## elementary step cyclo[C(CH(CH₃)₂)CH₂CH₂C(CH₃)CHCH]* -> cyclo[C(CH(CH₃)₂)CHCH₂C(CH₃)CHCH]* + H* on the Ru(10-11) surface
RPBE//rev-vdW-DF2 results
ETS − EIS, with the adsorbed reactant as initial state: 0.04 eV
transition-state level on the energy profile, with the gas-phase reactant as zero: -0.43 eV

## POF₃* → PF₂O* + F* on Mo(110)
RPBE//rev-vdW-DF2 results
remark: the top lies below the separated reactants or products
ETS − EIS, with the adsorbed reactant as initial state: -0.01 eV
transition-state level on the energy profile, with the gas-phase reactant as zero: -0.72 eV